## trigonal Sr$_3$ZrGe$_2$O$_9$ (space group No. 164)
r2SCAN results
magnetic moment per atom: 0.00 μ_B/atom

## In4AsP3 (space group P-43m)
r²SCAN+rVV10 results
magnetic moment per atom: 0.00 μ_B/atom

## MnFeOs3 (space group Cmcm)
r2SCAN results
bulk modulus K: 277 GPa

## monoclinic CuCdAl$_2$Si$_3$BN$_8$ (space group No. 7)
HSE06 results
theoretical lowest direct bandgap: 3.88 eV
mass density: 4.63 g/cm^3

## orthorhombic YMoB$_4$ (space group No. 55)
r²SCAN+rVV10 results
magnetic moment per atom: 0.00 μ_B/atom

## orthorhombic MoBAs (space group No. 51)
r2SCAN results
mass density: 7.23 g/cm^3
energy of cohesion: 5.09 eV atom⁻¹
Fermi-level density of states: 0.289 per eV per atom

## lithiophilite (LiMnPO$_4$), (101) surface, another termination
r²SCAN+U results
surface energy σ: 1.09 J m-2

## orthorhombic Ba$_3$PbO (space group No. 74)
r2SCAN results
remark: +0.06 eV and +0.08 eV on other faces
ΔE_N* (r2SCAN): 0.32 eV

## triclinic CaPd$_2$O$_5$ (space group No. 2)
r2SCAN results
V/N: 12.9 Å³ per atom

## tetragonal CeCmO$_4$ (space group No. 141)
HSE06 results
theoretical lowest direct bandgap: 1.51 eV

## triclinic Pb$_5$HfSi$_4$O$_{15}$ (space group No. 1), (012) surface
r2SCAN results
surface energy σ: 0.48 J m-2

## tetragonal Ni$_4$Be$_2$Zn$_2$Si (space group No. 107)
r2SCAN results
shear modulus of elasticity: 64 GPa
Young modulus: 170 GPa

## Hf4TlGaPbN2 (space group P3m1), (10-11) surface
r2SCAN results
surface energy σ: 1.22 J m-2

## cubic Ti$_2$WNi (space group No. 225), (311) surface, nonmagnetic calculation
PBEsol results
electron work function: 3.67 eV

## Ca2Rh3Ir3B4 (space group P2/m), (10-1) surface
r2SCAN results
surface energy σ: 2.17 J m-2

## orthorhombic Li$_3$Ti$_3$V$_5$Co$_8$Si$_8$ (space group No. 25)
r2SCAN results
shear modulus of elasticity: 119 GPa
Young modulus: 295 GPa

## tetragonal Sr$_3$Cl$_2$F$_4$ (space group No. 139)
r²SCAN+rVV10 results
mass density: 4.14 g/cm^3
E$_{compound}$ − E$_{competing}$ phases: 2 meV per atom
energy of cohesion: 5.22 eV atom⁻¹

## CoWTe4 (space group Pmn21)
r2SCAN results
remark: the magnetic order is undecided
magnetic moment per atom: 0.09 μ_B/atom

## orthorhombic Nb$_2$S (space group No. 63), (001) surface
r²SCAN+D4 results
electron work function: 5.25 eV

## trigonal Zr$_3$Co$_5$Si (space group No. 164)
r2SCAN results
maximum atomic magnetic moment μ$_{max}$: 1.62 μB
magnetic polarization J: 0.00 T
magnitude of the spin polarization at the Fermi level: 0.00 %
energy gain of the FM state over the most stable alternative spin configuration: -5 meV per magnetic atom

## monoclinic CuInMo$_2$O$_8$ (space group No. 12)
r2SCAN results
mass density: 4.12 g/cm^3
E$_{compound}$ − E$_{competing}$ phases: 45 meV per atom
energy of cohesion: 5.16 eV atom⁻¹

## monoclinic NaMgZnBeScSe$_5$ (space group No. 6)
HSEsol results
theoretical lowest direct bandgap: 1.88 eV
mass density: 4.46 g/cm^3
E$_{compound}$ − E$_{competing}$ phases: 53 meV per atom

## TlSnSbO6 (space group P312)
r2SCAN results
E$_{compound}$ − E$_{competing}$ phases: 35 meV per atom

## LiVO3 (space group Pnma)
r2SCAN results
remark: with most of the surface rearranged
average surface energy γ$_{avg}$ of the Wulff particle: 0.42 J m-2
dominant facet family's share of the equilibrium crystal shape (ECS) area: 55 %
flatness of the minimum-surface-energy crystal shape: 1.26
5 nm particle formation energy: -2.433 eV atom⁻¹